Computed values

1. Co3Ta [P63/mmc, no. 194]: r2SCAN heat of formation -0.1 eV/atom
2. Sc2VNiOs4B2 [P4/mbm]: PBEsol heat of formation -0.5 eV/atom
3. Fe18Cd5O32 [R3m, no. 160]: r2SCAN+U heat of formation -1.6 eV/atom
4. Fe2HfLa [P2/m, no. 10]: r2SCAN heat of formation -0.1 eV/atom
5. VHf2 [I4/mcm, no. 140]: r2SCAN heat of formation 0.2 eV/atom
6. Pt2TaB [P21/m, no. 11]: r2SCAN heat of formation -0.6 eV/atom
7. V2SiO4 [Fd-3m]: r2SCAN heat of formation -2.6 eV/atom
8. AgAu5Se3 [P-1]: r2SCAN+rVV10 heat of formation 0.0 eV/atom
9. ZnSnSiO5 [Pcca]: r2SCAN+rVV10 heat of formation -2.2 eV/atom
10. Ga2YLaO6 [Pmn21, no. 31]: r2SCAN+rVV10 heat of formation -3.0 eV/atom
11. Sc3O4 [C2/c, no. 15]: r2SCAN heat of formation -3.6 eV/atom
12. AlF3 [Pm-3m]: r2SCAN+rVV10 heat of formation -3.9 eV/atom; vs measured: AlF3 (R-3c): formation enthalpy = -1504 kJ/mol (298 K)
13. LiCa12Ni5Al2O24 [R32]: r2SCAN heat of formation -2.5 eV/atom
14. Ni2CoGe2 [Pnma, no. 62]: r2SCAN heat of formation -0.2 eV/atom
15. NiLa3Ge2 [Pnma, no. 62]: r2SCAN heat of formation -0.8 eV/atom
16. Bi3ScMo2O12 [C2/c]: HSE06 heat of formation -1.9 eV/atom
17. BiMo3 [I4/mmm, no. 139]: r2SCAN+rVV10 heat of formation 0.0 eV/atom
18. La4O5 [R-3m, no. 166]: r2SCAN heat of formation -3.4 eV/atom
19. Ir5BaB3 [P1, no. 1]: r2SCAN heat of formation -0.3 eV/atom
20. NiCaLi2O3 [R3m, no. 160]: r2SCAN heat of formation -2.1 eV/atom
21. AlSi3N5 [P21, no. 4]: r2SCAN heat of formation -1.3 eV/atom
22. Bi4InCuBa4 [Pnma, no. 62]: r2SCAN heat of formation -0.9 eV/atom
23. WRuNbTe6 [P21, no. 4]: r2SCAN+rVV10 heat of formation -0.3 eV/atom
24. Al2FeSc [Cmcm, no. 63]: r2SCAN heat of formation -0.3 eV/atom
25. SnAlAsO4 [Pmc21, no. 26]: r2SCAN+rVV10 heat of formation -2.1 eV/atom
26. Ga2CoMn [P4/mmm, no. 123]: r2SCAN heat of formation -0.2 eV/atom
27. Zr3O3N2 [Cmcm]: r2SCAN heat of formation -2.9 eV/atom
28. Al3CdSb5 [P21, no. 4]: r2SCAN+rVV10 heat of formation -0.2 eV/atom
29. CrGe4 [P-3m1, no. 164]: r2SCAN heat of formation 0.0 eV/atom
30. NiCo3Cr6Si2C2 [R-3m, no. 166]: r2SCAN heat of formation -0.2 eV/atom
31. CaIn2 [Imma]: r2SCAN heat of formation -0.5 eV/atom
32. V2FeS4 [C2/m, no. 12]: r2SCAN heat of formation -1.0 eV/atom